KAuO2 (#63) | r2SCAN shifted to the HSE06 gap | n_∞: 1.90 | high-frequency dielectric constant ε_∞: 3.61 | n at 589 nm: 1.95 | double refraction at long wavelengths: 0.481 | birefringence value (Δn) at λ = 589 nm: 0.538 | Abbe coefficient: 23
CsRb2ScCl6 (#14) | r2SCAN+rVV10 shifted to the HSE06 gap | n_∞: 1.63 | high-frequency dielectric constant ε_∞: 2.67 | n at 589 nm: 1.66 | double refraction at long wavelengths: 0.007 | birefringence value (Δn) at λ = 589 nm: 0.007 | Abbe coefficient: 40
AgZnF5 (#2) | r2SCAN shifted to the HSE06 gap | n_∞: 2.20 | high-frequency dielectric constant ε_∞: 4.82 | n at 589 nm: 2.49 | double refraction at long wavelengths: 0.805 | birefringence value (Δn) at λ = 589 nm: 1.564 | photon energy hν at the 1 per micron onset of direct absorption: 1.65 eV
PtF4 (#19) | r2SCAN shifted to the HSE06 gap | n_∞: 1.91 | high-frequency dielectric constant ε_∞: 3.67 | n at 589 nm: 1.98 | double refraction at long wavelengths: 0.073 | birefringence value (Δn) at λ = 589 nm: 0.090 | Abbe coefficient: 15
KNa2CuF8 (P-1) | r2SCAN shifted to the HSE06 gap | n_∞: 1.81 | high-frequency dielectric constant ε_∞: 3.27 | double refraction at long wavelengths: 0.344 | birefringence value (Δn) at λ = 589 nm: 1.788 | photon energy hν at the 1 per micron onset of direct absorption: 1.99 eV | calculated E_onset − E_g: 0.01 eV
MgNiO3 (#148) | r2SCAN+U shifted to the HSE06 gap | n_∞: 2.59 | high-frequency dielectric constant ε_∞: 6.70 | n at 589 nm: 2.86 | double refraction at long wavelengths: 0.165 | birefringence value (Δn) at λ = 589 nm: 0.224 | Abbe coefficient: 6.8
ZnV2S4 (#46) | r2SCAN shifted to the HSE06 gap | n_∞: 3.17 | high-frequency dielectric constant ε_∞: 10.0 | n at 589 nm: 2.96 | double refraction at long wavelengths: 0.110 | birefringence value (Δn) at λ = 589 nm: 0.977 | photon energy hν at the 1 per micron onset of direct absorption: 1.59 eV
C10H13Br2N (#43) | r2SCAN+rVV10 shifted to the HSE06 gap | n_∞: 1.75 | high-frequency dielectric constant ε_∞: 3.07 | n at 589 nm: 1.79 | double refraction at long wavelengths: 0.141 | birefringence value (Δn) at λ = 589 nm: 0.167 | Abbe coefficient: 25
ThS2 (#225) | r2SCAN shifted to the HSE06 gap | n_∞: 2.67 | high-frequency dielectric constant ε_∞: 7.13 | n at 589 nm: 2.86 | Abbe coefficient: 11 | photon energy hν at the 1 per micron onset of direct absorption: 3.52 eV | calculated E_onset − E_g: 0.18 eV
Cs2Zn3S4 (#72) | r2SCAN+rVV10 shifted to the HSE06 gap | n_∞: 2.13 | high-frequency dielectric constant ε_∞: 4.53 | n at 589 nm: 2.20 | double refraction at long wavelengths: 0.057 | birefringence value (Δn) at λ = 589 nm: 0.065 | Abbe coefficient: 22
Li3CuNp2Se6 (#12) | r2SCAN shifted to the HSE06 gap | n_∞: 2.86 | high-frequency dielectric constant ε_∞: 8.17 | n at 589 nm: 1.91 | double refraction at long wavelengths: 0.380 | birefringence value (Δn) at λ = 589 nm: 0.913 | photon energy hν at the 1 per micron onset of direct absorption: 1.58 eV
K2Li2ThO4 (#12) | r2SCAN shifted to the HSE06 gap | n_∞: 1.75 | high-frequency dielectric constant ε_∞: 3.06 | n at 589 nm: 1.78 | double refraction at long wavelengths: 0.051 | birefringence value (Δn) at λ = 589 nm: 0.055 | Abbe coefficient: 43
Gd4Hf3O12 (#2) | r2SCAN shifted to the HSE06 gap | n_∞: 2.01 | high-frequency dielectric constant ε_∞: 4.03 | n at 589 nm: 2.04 | double refraction at long wavelengths: 0.031 | birefringence value (Δn) at λ = 589 nm: 0.033 | Abbe coefficient: 46
C8H9BCuF6N4 (#125) | r2SCAN+rVV10 shifted to the HSE06 gap | n_∞: 1.58 | high-frequency dielectric constant ε_∞: 2.49 | n at 589 nm: 1.60 | double refraction at long wavelengths: 0.007 | birefringence value (Δn) at λ = 589 nm: 0.004 | Abbe coefficient: 39
SbSiTe3 (#148) | r2SCAN+rVV10 shifted to the HSE06 gap | n_∞: 4.06 | high-frequency dielectric constant ε_∞: 16.5 | n at 589 nm: 4.64 | double refraction at long wavelengths: 0.408 | birefringence value (Δn) at λ = 589 nm: 0.196 | photon energy hν at the 1 per micron onset of direct absorption: 1.19 eV
ThBr3Cl (C2/m) | r2SCAN+rVV10 shifted to the HSE06 gap | n_∞: 2.00 | high-frequency dielectric constant ε_∞: 4.02 | n at 589 nm: 2.06 | double refraction at long wavelengths: 0.044 | birefringence value (Δn) at λ = 589 nm: 0.051 | Abbe coefficient: 24
RbLiZn2O3 (#136) | r2SCAN shifted to the HSE06 gap | n_∞: 1.82 | high-frequency dielectric constant ε_∞: 3.30 | n at 589 nm: 1.86 | double refraction at long wavelengths: 0.001 | birefringence value (Δn) at λ = 589 nm: 0.001 | Abbe coefficient: 26
PbY2O4 (#227) | r2SCAN shifted to the HSE06 gap with spin–orbit coupling | n_∞: 2.10 | high-frequency dielectric constant ε_∞: 4.40 | n at 589 nm: 2.18 | Abbe coefficient: 16 | photon energy hν at the 1 per micron onset of direct absorption: 3.71 eV | calculated E_onset − E_g: 0.18 eV
C13H12ClNO2 (#2) | r2SCAN+rVV10 shifted to the HSE06 gap | n_∞: 1.83 | high-frequency dielectric constant ε_∞: 3.34 | n at 589 nm: 1.89 | double refraction at long wavelengths: 0.501 | birefringence value (Δn) at λ = 589 nm: 0.599 | Abbe coefficient: 16
FeBAs2O6 (C2/c) | r2SCAN+U+rVV10 shifted to the HSE06 gap | n_∞: 1.97 | high-frequency dielectric constant ε_∞: 3.88 | n at 589 nm: 2.03 | double refraction at long wavelengths: 0.192 | birefringence value (Δn) at λ = 589 nm: 0.218 | Abbe coefficient: 20
FrF5 (#15) | r2SCAN shifted to the HSE06 gap | n_∞: 1.95 | high-frequency dielectric constant ε_∞: 3.81 | n at 589 nm: 2.41 | double refraction at long wavelengths: 1.138 | birefringence value (Δn) at λ = 589 nm: 2.037 | photon energy hν at the 1 per micron onset of direct absorption: 2.46 eV
SiPI (#29) | r2SCAN+rVV10 shifted to the HSE06 gap | n_∞: 2.54 | high-frequency dielectric constant ε_∞: 6.46 | n at 589 nm: 2.73 | double refraction at long wavelengths: 0.145 | birefringence value (Δn) at λ = 589 nm: 0.161 | Abbe coefficient: 10
cubic CaSiO3 perovskite (Pm-3m) | r2SCAN shifted to the HSE06 gap | n_∞: 1.84 | high-frequency dielectric constant ε_∞: 3.38 | n at 589 nm: 1.86 | Abbe coefficient: 72 | photon energy hν at the 1 per micron onset of direct absorption: 6.97 eV | calculated E_onset − E_g: 1.12 eV [experiment: CaSiO3 (wollastonite, P-1): refractive index = 1.632 (at 589 nm, single listed value)]
AgScHfS4 (#74) | r2SCAN shifted to the HSE06 gap | n_∞: 2.71 | high-frequency dielectric constant ε_∞: 7.33 | n at 589 nm: 3.00 | double refraction at long wavelengths: 0.027 | birefringence value (Δn) at λ = 589 nm: 0.030 | photon energy hν at the 1 per micron onset of direct absorption: 1.73 eV
C13H13NO3S (#2) | r2SCAN+rVV10 shifted to the HSE06 gap | n_∞: 1.76 | high-frequency dielectric constant ε_∞: 3.09 | n at 589 nm: 1.80 | double refraction at long wavelengths: 0.204 | birefringence value (Δn) at λ = 589 nm: 0.230 | Abbe coefficient: 26
gamma-Na2ZrF6 | r2SCAN shifted to the HSE06 gap | n_∞: 1.45 | high-frequency dielectric constant ε_∞: 2.10 | n at 589 nm: 1.46 | double refraction at long wavelengths: 0.011 | birefringence value (Δn) at λ = 589 nm: 0.011 | Abbe coefficient: 83
In3Al5O12 (#230) | r2SCAN shifted to the HSE06 gap | n_∞: 1.85 | high-frequency dielectric constant ε_∞: 3.41 | n at 589 nm: 1.87 | Abbe coefficient: 42 | photon energy hν at the 1 per micron onset of direct absorption: 4.82 eV | calculated E_onset − E_g: 0.61 eV
HfHTeBr (#160) | r2SCAN+rVV10 shifted to the HSE06 gap | n_∞: 2.89 | high-frequency dielectric constant ε_∞: 8.36 | n at 589 nm: 3.28 | double refraction at long wavelengths: 0.303 | birefringence value (Δn) at λ = 589 nm: 0.566 | photon energy hν at the 1 per micron onset of direct absorption: 2.54 eV
RhI2Br (#12) | r2SCAN+rVV10 shifted to the HSE06 gap | n_∞: 2.70 | high-frequency dielectric constant ε_∞: 7.31 | n at 589 nm: 3.20 | double refraction at long wavelengths: 0.319 | birefringence value (Δn) at λ = 589 nm: 0.506 | photon energy hν at the 1 per micron onset of direct absorption: 2.22 eV
AgTaO3 (#167) | r2SCAN shifted to the HSE06 gap | n_∞: 2.29 | high-frequency dielectric constant ε_∞: 5.23 | n at 589 nm: 2.37 | double refraction at long wavelengths: 0.002 | birefringence value (Δn) at λ = 589 nm: 0.001 | Abbe coefficient: 19
Rb2K2ZnBi2 (#166) | r2SCAN+rVV10 shifted to the HSE06 gap | n_∞: 2.50 | high-frequency dielectric constant ε_∞: 6.25 | n at 589 nm: 3.28 | double refraction at long wavelengths: 0.628 | birefringence value (Δn) at λ = 589 nm: 1.651 | photon energy hν at the 1 per micron onset of direct absorption: 1.59 eV
Li4CrTaO6 (#5) | r2SCAN+U shifted to the HSE06 gap | n_∞: 1.95 | high-frequency dielectric constant ε_∞: 3.81 | n at 589 nm: 1.99 | double refraction at long wavelengths: 0.089 | birefringence value (Δn) at λ = 589 nm: 0.098 | Abbe coefficient: 38